GGA-PBEsol run on Hf4GeC2Bi in P-6m2 finished: lowest optical phonon at the zone centre (negative if imaginary) = 52.95 cm⁻¹
GGA-PBEsol run on CePdAl3 in I4mm finished: lowest optical phonon at the zone centre (negative if imaginary) = 86.32 cm⁻¹
GGA-PBEsol run on Pt2Mg5 in C2/c finished: lowest optical phonon at the zone centre (negative if imaginary) = 49.31 cm⁻¹
GGA-PBEsol run on AlInCu2Se4 in I-42m finished: lowest optical phonon at the zone centre (negative if imaginary) = 54.07 cm⁻¹
MACE-MPA-0 (machine-learned potential) run on MnRhNiGa in F-43m finished: lowest optical phonon at the zone centre (negative if imaginary) = 172.7 cm⁻¹
GGA-PBEsol run on Zn13Ni in C2/m finished: lowest optical phonon at the zone centre (negative if imaginary) = 48.79 cm⁻¹
GGA-PBEsol run on In5ZnRh2 in P42/m finished: lowest optical phonon at the zone centre (negative if imaginary) = 42.26 cm⁻¹
PET-OMAD-S (machine-learned potential) run on Ag2GeS3 in Imm2 finished: lowest optical phonon at the zone centre (negative if imaginary) = 35.50 cm⁻¹
PET-OMAD-S (machine-learned potential) run on Al2Pt4LaMg in R-3m finished: lowest optical phonon at the zone centre (negative if imaginary) = 57.82 cm⁻¹
GGA-PBEsol run on RhCa2N2 in I4/mmm finished: lowest optical phonon at the zone centre (negative if imaginary) = 173.7 cm⁻¹
PET-OMAD-S (machine-learned potential) run on AlIrLa in Pnma finished: lowest optical phonon at the zone centre (negative if imaginary) = 56.42 cm⁻¹
rev-vdW-DF2 run on Ga2In2SSe3 in Pm finished: lowest optical phonon at the zone centre (negative if imaginary) = 45.57 cm⁻¹
GGA-PBEsol run on Ti2CoNi2Si4 in P3m1 finished: lowest optical phonon at the zone centre (negative if imaginary) = 105.5 cm⁻¹
PET-OMat-S (machine-learned potential) run on Ga3Al2P2Sb3 in Cm finished: lowest optical phonon at the zone centre (negative if imaginary) = 50.13 cm⁻¹
GGA-PBEsol run on ZnCsAs in P-6m2 finished: lowest optical phonon at the zone centre (negative if imaginary) = 60.24 cm⁻¹
MACE-MPA-0 (machine-learned potential) run on VTaNbC3 in I4mm finished: lowest optical phonon at the zone centre (negative if imaginary) = 126.5 cm⁻¹
SevenNet-l3i5 (machine-learned potential) run on AlZn3Zr4 in P4/mmm finished: lowest optical phonon at the zone centre (negative if imaginary) = 64.99 cm⁻¹
GGA-PBEsol run on Ga5NPAs3 in Imm2 finished: lowest optical phonon at the zone centre (negative if imaginary) = 58.06 cm⁻¹
GGA-PBEsol run on TlHClBr in Cm finished: lowest optical phonon at the zone centre (negative if imaginary) = 58.82 cm⁻¹
GGA-PBEsol run on Sn2Ir2Ca in P4/nmm finished: lowest optical phonon at the zone centre (negative if imaginary) = 31.57 cm⁻¹
PET-OMat-S (machine-learned potential) run on ZrSc3 in P4/mmm finished: lowest optical phonon at the zone centre (negative if imaginary) = 101.0 cm⁻¹
GGA-PBEsol run on Zn3Mg2S4Se in I-4m2 finished: lowest optical phonon at the zone centre (negative if imaginary) = 53.24 cm⁻¹
GGA-PBEsol run on CuRh3Sc4 in P4/mmm finished: lowest optical phonon at the zone centre (negative if imaginary) = 70.68 cm⁻¹
GGA-PBEsol run on Al3GaN2P2 in P3m1 finished: lowest optical phonon at the zone centre (negative if imaginary) = 73.24 cm⁻¹
EAM (force field) run on ZrAg5 in P4/mmm finished: lowest optical phonon at the zone centre (negative if imaginary) = 59.88 cm⁻¹
GGA-PBEsol run on FeMnB3 in Cmcm finished: lowest optical phonon at the zone centre (negative if imaginary) = 151.0 cm⁻¹
GGA-PBEsol run on TlLi2Cl3 in Immm finished: lowest optical phonon at the zone centre (negative if imaginary) = 41.26 cm⁻¹
rVV10 run on ordered In0.25Ga0.75Se in P2/m finished: lowest optical phonon at the zone centre (negative if imaginary) = 16.41 cm⁻¹
PET-MAD-S 1.6 (machine-learned potential) run on Hf2AsP in P63/mmc finished: lowest optical phonon at the zone centre (negative if imaginary) = 76.82 cm⁻¹
PET-MAD-S 1.6 (machine-learned potential) run on Y4N2STe2 in C2/m finished: lowest optical phonon at the zone centre (negative if imaginary) = 67.24 cm⁻¹
GGA-PBEsol run on GaMg3 in R-3m finished: lowest optical phonon at the zone centre (negative if imaginary) = 57.48 cm⁻¹
PET-OMat-S (machine-learned potential) run on CoMgK2H6 in P-3m1 finished: lowest optical phonon at the zone centre (negative if imaginary) = 91.39 cm⁻¹